| Compound | Symmetry | System | Method | Remark | Result |
|---|---|---|---|---|---|
| gas-phase dissociative ionization e⁻ + AlH2(NMe2) → AlH(NMe2) + H⁺ + 2 e⁻ | - | - | r2SCAN-D4//ωB97X-D3(BJ) | not checked against measurements | thermodynamic threshold energy at 0 K 17.07 eV |
| Si4O5N2 on Si(001) | - | Si dangling bond (backed by three Si, a centre of the Pb family) near the interface, 0.9 Å into the Si from interface 1, total charge 0, reaction: Si-H + HF → Si-F + H2 | r2SCAN+rVV10 + transition-state theory with a kT/h prefactor | one path at one site in one model; not checked against measurements | log10 of the backward rate constant in s⁻¹, including ZPE correction, at 125 °C -11.2; log10 of the backward rate constant in s⁻¹, including ZPE correction, at 400 °C -1.1 |
| hexagonal TaSi2 | P6_222 | vacancy-assisted Mo migration, on Ta's site, paired with a vacancy of Ta | r²SCAN | not checked against measurements | binding energy of the solute–vacancy pair (positive values mean binding) 0.20 eV |
| reduced-density amorphous InGaZnO4 (ρ = 4.75 g cm⁻³) | - | In atom (neighbours O at 2.09, 2.09, 2.14, 2.15 and 2.20 Å; nearest metal Ga at 2.79 Å; 4.57 Å from the defect) at an O vacancy (charge +1; the missing O was bonded to 1 In and 2 Ga; nearest metals Ga at 1.9 Å, In at 2.2 Å, Ga at 2.6 Å, Zn at 3.2 Å and Zn at 3.3 Å) | HSE06 on r2SCAN geometries | a learned potential made the glass; this form is never the stable one in HSE06 | s-like net spin within the atom's PAW radius 0.005 electrons; p spin population ρp inside the atom's PAW sphere 0.002 electrons; d-projected spin population within the atomic PAW sphere 0.001 electrons |
| Sr-doped polar orthorhombic ZrO2 (Pca2₁) with Sr on 3.12% of cation sites and charge-compensating vacancies on 1.56% of O sites | - | stress-free, one quasi-random Zr31SrO63 cell | r2SCAN+rVV10 | - | mean Born effective charge on Sr atoms 2.65 e; mean Born effective charge on Zr atoms 5.35 e; mean Born effective charge on O atoms -2.67 e |
| the reaction OSiO* → SiO* + O* on Al-terminated Al3Ti(110) | - | - | rev-vdW-DF2 | not checked against measurements; the surface itself rearranges | reaction energy for separately adsorbed reactants and products -0.08 eV |
| gas-phase oxidative addition WCp2 + NH3 → WH(NH2)Cp2 | - | - | ωB97M-V//ωB97X-D3(BJ) | this method missed its lab check on transition metals' reaction enthalpies; strong spin-orbit coupling is left out | ΔH_rxn at 298 K -102.8 kJ/mol; Gibbs free energy change for the reaction at 100 °C and 1 bar -40.1 kJ/mol; Gibbs free energy change for the reaction at 200 °C and 1 bar -23.9 kJ/mol; Gibbs free energy change for the reaction at 300 °C and 1 bar -8.0 kJ/mol; Gibbs free energy change for the reaction at 400 °C and 1 bar 7.6 kJ/mol |
| vitreous Si2N2O | - | one N2 molecule, at one cell's bottleneck, in a ring of 6 Si, 5 N and 1 O atoms, centred 1.83 Å from the nearest atom of the undisturbed glass, closest contact N to N 2.33 Å | r2SCAN on r2SCAN+rVV10 geometries | not checked against measurements; a learned potential made the glass; for the intact gas, which may also react with the glass | bottleneck energy of the easiest permeation path through the glass, relative to the permeant in vacuum 4.21 eV; energy barrier for diffusion along the easiest path through the glass (highest point minus lowest-energy site) 3.12 eV |
| bare (001) surface of C54-TiSi2 | - | C atom (in C2H5; bonded to 2 H and C, and to Si of the surface) of reacted GaEt3 (split into C4H10Ga (on Si and Ti) and C2H5 (on Si and Ti)), coverage 0.64 per nm² | r2SCAN ΔSCF on r2SCAN+rVV10 geometries | not checked against measurements; the thin slab distorts; the surface is metastable, as it has a lower form; other products may be lower | core-level C 1s binding-energy shift (relative to C bonded to 2 H, C and Ga in gaseous GaEt3, after adding the adsorbate-free surface's work function) -1.47 eV; initial-state part of the C 1s shift (relative to C bonded to 2 H, C and Ga in gaseous GaEt3, after adding the adsorbate-free surface's work function) 0.77 eV; final-state (screening) part of the C 1s shift (relative to C bonded to 2 H, C and Ga in gaseous GaEt3, after adding the adsorbate-free surface's work function) -2.24 eV |
| gaseous Mo(EtCp)(CO)2(NO) | - | - | PBE0-D3(BJ) | - | shortest Mo-C bond length (center to ligand) 1.974 Å; maximum Mo-C distance between the central atom and its ligands 2.375 Å; d_Mo-N (central atom-ligand bond) 1.801 Å; intrinsic atomic orbital partial charge on the central molybdenum 0.60 e; Bader charge of the central Mo atom 1.44 e |
| the reactant complex of the gas-phase protolysis SiH2Cl2 + N2H4 → SiH2ClNHNH2 + HCl | - | singlet | ωB97X-D3(BJ) | - | molar entropy at 298 K and 1 bar referenced to the isolated reactants -147.4 J/(mol K); Hirshfeld charge of the first reactant fragment -0.21 e |
| an isolated pair of neutral Rh and La atoms | - | lowest electronic state found, head-on collision, by centre-of-mass energy | scalar-relativistic MP2 | not checked against measurements | r_min(E = 30 eV) 1.397 Å; r_min(E = 100 eV) 1.183 Å; r_min(E = 300 eV) 0.967 Å |
| gas-phase reaction SbH3 → SbH2 + H | - | - | a collision-limit estimate on CCSD(T)//PBE0-D3(BJ) | not checked against measurements | log10 of an upper bound on the high-pressure rate constant in s⁻¹ at 200 °C -13.9; log10 of an upper bound on the high-pressure rate constant in s⁻¹ at 300 °C -8.5; log10 of an upper bound on the high-pressure rate constant in s⁻¹ at 400 °C -4.8 |
| Al | Fm-3m | F-F pair (F off-centre on a vacant Al site), 108-site supercell, 2.27 Å apart, on lattice sites 2.82 Å apart, sharing no host neighbours, each F beside 2 Al | r²SCAN | this method missed its lab check on indium's pairs in Cu and Ag; may include binding to the vacancy beside F; the interaction reaches far, so further shells and periodic images may matter | pair binding energy (positive when binding is favorable) 1.115 eV |
| wurtzite AlN with 8.33% Mg and 8.33% Ge on the cation sublattice | - | stress-free, one quasi-random Al40Mg4Ge4N48 cell, single domain | r2SCAN+rVV10 | not checked against measurements | piezoelectric tensor component e33 1.46 C/m²; piezoelectric tensor component e31 -0.58 C/m²; piezoelectric tensor component e15 -0.33 C/m²; piezoelectric modulus e31,f of a laterally clamped film -1.00 C/m² |
| clean cobalt (0001) surface | - | inhibitor layer of ethanol (bound by EtOH → C2H5O* + ½ H2), 1.47 nm² cell, 0.7 molecules per nm² | r2SCAN+rVV10 | - | van der Waals footprint of the molecules as a fraction of the surface area 0.12; largest opening diameter 9.9 Å; mean height of the topmost atoms of the molecules above the surface 4.5 Å |
| [Zr(C2H3O2)(OH)(H2O)6]²⁺(aq) | - | dodecahedral, singlet, ligand bound by 1 carboxyl O; ligand, in any protonation state: acetate | B3LYP-D4/C-PCM with no outer waters | - | length of the O–H bond to the most positive H atom 0.972 Å; ZPE 562.4 kJ/mol; Zr coordination number 8 |
| regular silicon-silicon bond close to the Si(001)/nitrided SiO2 interface | - | 1.2 Å into the Si from interface 1, total charge 0, reaction: Si-Si + HF → Si-F + H-Si | r2SCAN+rVV10 | one path at one site in one model; not checked against measurements | forward activation energy 1.50 eV; reverse activation energy 1.75 eV; energy difference between final and initial states, E_f − Ei -0.26 eV |
| sulfur–scandium neutral-atom pair in isolation | - | lowest electronic state found, head-on collision, by centre-of-mass energy | scalar-relativistic CCSD(T) | not checked against measurements; less sure, as one determinant describes the pair poorly | r_min(E = 10 eV) 1.435 Å |
| SiPh(OMe)3 adsorbed on amorphous HfO2 with 6.7 OH per nm² | - | coverage 0.42 per nm², intact | r2SCAN+rVV10 | one small patch, and a learned potential made the glass | deformation energy of the surface 0.28 eV; ΔE_def of the adsorbate 0.19 eV; adsorbate-surface interaction energy relative to the deformed fragments -2.04 eV; dispersion component of the adsorption energy from the nonlocal correlation functional -0.80 eV |
| gas-phase ion-pair formation e⁻ + (SiMe2OMe)2O → CH3Si(O)(CH3)OCH3⁻ + SiMe2(OMe)⁺ + e⁻ | - | parent molecule: 1,3-dimethoxytetramethyldisiloxane | ωB97M-V//ωB97X-D3(BJ) | not checked against measurements | thermodynamic threshold energy at 0 K 8.86 eV |
| α-Al2O3 | R-3c | Hf on Al's site, net spin 1 μB at charge 0 and 0 μB at charge -1 | HSE | - | charge-state transition level (0/-) referenced to the VBM 7.41 eV; charge-state transition level (0/-) under the CBM 0.70 eV |
| gas-phase reaction Ir(C2H4)2Cp → Ir(C2H4)Cp + C2H4 | - | - | a collision-limit estimate on r2SCAN-D4//PBE0-D3(BJ) with Lindemann falloff | not checked against measurements | log10 of an upper bound on the rate constant in s⁻¹ at 300 °C, in 100 Pa of N2 -0.4 |
| interstitial oxygen near the interface between amorphous Al2O3 and the underlying amorphous InGaZnO4 | - | 0.5 Å into the amorphous InGaZnO4 from interface 1, bonded to 1 O at charge +2, bonded to 2 Ga + 1 Zn at charge -2 | TASK | one site in one model; a metastable level in HSE06; the glass itself may hold the carrier; includes a wider rearrangement of the stack; the defect moves or rebonds away from this site; not converged with the cell's size; the same calculation in HSE06 missed its lab check | (+1/-2) charge transition level above the VBM of amorphous InGaZnO4 0.35 eV |